First-principles data

SrNi2P2 [I4/mmm], (103) surface, ending in Ni over P; r²SCAN; E_surf 0.75 J m-2
MgV₄O₁₀·4H₂O(101) slab [P1̄], OH-terminated, with H beneath; r²SCAN+U; E_surf 0.46 J m-2
RbSbO₂(010) slab [C2/c], Rb-terminated, with Sb beneath; r²SCAN; E_surf 0.16 J m-2
intermetallic V₄Zn₅(101) slab [I4/mmm], terminated by a half-occupied layer of V₂Zn, with VZn₂ beneath; r²SCAN; E_surf 1.92 J m-2